First-principles data

linear response in PBEsol predicts that TiNb2C3 (C2/m) has an electron-phonon coupling λ of 0.58.
linear response in PBEsol gives La6MgIn (Fm-3m) an electron-phonon coupling λ of 1.27.